DFT results

Ag₆MgBr₈ (Fm3̄m) was studied in HSE06, where its calculated band gap equals 2.2 eV.

Within r2SCAN shifted to the HSE06 gap, strontium metaphosphate (SrP₂O₆) (P2₁) is found to have a refractive index at 589 nm (at 21° from a) of 1.58, a refractive index at 589 nm (at 21° from c) of 1.58 and a refractive index at 589 nm (along b) of 1.59. Measurements on SrP2O6 (amorphous) find a refractive index of 1.5614 (at 546 nm, metaphosphate glass).

Within r²SCAN, BaAgF₅ (C2/c) is found to have a r2SCAN gap without the coupling of 0.62 eV.

Within r²SCAN, Li₂NbS₃ (P1̄) is found to have a mean electron effective mass of 1.10 electron masses.

Within r2SCAN+rVV10, B2 thorium monoantimonide is found to have a magnetisation of 0.14 T and a spin polarisation at Fermi level of -3 %.

Within r²SCAN, MnCoZn (I4mm) is found to have a wavelength (dip in reflectance) of 670 nm and a reflectance (dip in reflectance) of 42 %.

Within r²SCAN, Ca₂Ni₆SiC (R3̄m) is found to have a bulk modulus of 138 GPa.

Within r²SCAN, V3Fe3C (Fd-3m) is found to have a calculated band gap of 0.0 eV.

Ca₂Ni₁₅Zn₂ (R3̄m) was studied in r²SCAN, where its shear modulus equals 71.2 GPa, its Young's modulus equals 184 GPa, its Poisson ratio equals 0.29, its density equals 7.59 g/cm³, its hydrostatic bulk modulus equals 147 GPa and its universal anisotropy index equals 0.11.

Within r²SCAN, La₂NiIn₁₀ (I4/mmm) is found to have an electrons per atom (filled shells, La 5d) of 2.0, a band centre from the Fermi level (filled shells, La 5d) of -2.35 eV, an electrons per atom (filled shells, La 4f) of 0.2, a band centre from the Fermi level (filled shells, La 4f) of -1.13 eV, an electrons per atom (filled shells, Ni 3d) of 8.9 and a band centre from the Fermi level (filled shells, Ni 3d) of -1.83 eV.

PdAu₂Bi₄ (C2/m) was studied in r2SCAN+rVV10, where its bulk modulus equals 78 GPa.

Na₃Li₃CoCl₈ (R3̄m) was studied in r2SCAN+U, where its largest spin moment within a sphere equals 2.69 μB.

Within r²SCAN, CuAuZn₂ (I4/mmm) is found to have a nearest neighbours (Au–Zn) of 2.68 Å and a nearest neighbours (Cu–Zn) of 2.68 Å.

Rb4Ag2BiAs (Amm2) was studied in r2SCAN+rVV10, where its distance to the next valence band equals 0.09 eV.

Cs₂Rb₃IO₆ (C2/m) was studied in r²SCAN, where its mean electron effective mass equals 0.47 electron masses.

Within r2SCAN+U, sodium hexachlorotitanate(III) (Na₃TiCl₆) (P2₁/c) is found to have a shear modulus of 12.0 GPa, a Young's modulus of 31.1 GPa, a Poisson ratio of 0.29, a density of 2.38 g/cm³, a hydrostatic bulk modulus of 24.9 GPa and a universal anisotropy index of 0.62.